{"formula": "CaN2Sn", "sg": "R-3m, no. 166", "xc": "r2SCAN meta-GGA", "conduction-band effective mass [m₀]": 0.21}